At the r2SCAN, for the best-conducting or the mean polarisation level, Li2H (P-3m1) shows a photon energy at which transitions between bands give an ε2 of 1 for the best-conducting or the mean polarisation of 2.88 eV and an energy of the lowest plasmon for the best-conducting or the mean polarisation of 2.60 eV.

At the r2SCAN, for the best-conducting or the mean polarisation level, TaBr$_{2}$F$_{2}$ (Cmmm, no. 65) shows a photon energy at which transitions between bands give an ε2 of 1 for the best-conducting or the mean polarisation of 4.16 eV and an energy of the lowest plasmon for the best-conducting or the mean polarisation of 1.99 eV.

At the r2SCAN, for the best-conducting or the mean polarisation level, CaGaSi (P$\bar{6}$m2, no. 187) (wavelength: 480, thickness: 10) shows a photon energy at which transitions between bands give an ε2 of 1 for the best-conducting or the mean polarisation of 0.83 eV.

According to r2SCAN, for the best-conducting or the mean polarisation, KZrO2 (R-3m) has a photon energy at which transitions between bands give an ε2 of 1 for the best-conducting or the mean polarisation of 1.14 eV and an energy of the lowest plasmon for the best-conducting or the mean polarisation of 2.47 eV.

At the r2SCAN, for the best-conducting or the mean polarisation level, tetragonal germanium phosphide shows a photon energy at which transitions between bands give an ε2 of 1 for the best-conducting or the mean polarisation of 1.30 eV and an energy of the lowest plasmon for the best-conducting or the mean polarisation of 18.74 eV.

At the r2SCAN, for the best-conducting or the mean polarisation level, Ca2BrF2 (I4/mmm) shows a photon energy at which transitions between bands give an ε2 of 1 for the best-conducting or the mean polarisation of 0.41 eV.

According to r2SCAN+rVV10, for the best-conducting or the mean polarisation, NaScI$_{3}$ (P6$_{3}$22, no. 182) has a photon energy at which transitions between bands give an ε2 of 1 for the best-conducting or the mean polarisation of 0.37 eV and an energy of the lowest plasmon for the best-conducting or the mean polarisation of 1.44 eV.

According to r2SCAN+rVV10, for the best-conducting or the mean polarisation, YZnSi (P$\bar{6}$m2, no. 187) has a photon energy at which transitions between bands give an ε2 of 1 for the best-conducting or the mean polarisation of 0.85 eV and an energy of the lowest plasmon for the best-conducting or the mean polarisation of 15.01 eV.

According to r2SCAN+rVV10, for the best-conducting or the mean polarisation, SrZn2Sb2 (P-3m1) has a photon energy at which transitions between bands give an ε2 of 1 for the best-conducting or the mean polarisation of 1.09 eV.

According to r2SCAN+rVV10, for the best-conducting or the mean polarisation, LuHCl (P4/nmm, no. 129) has a photon energy at which transitions between bands give an ε2 of 1 for the best-conducting or the mean polarisation of 1.44 eV and an energy of the lowest plasmon for the best-conducting or the mean polarisation of 1.24 eV.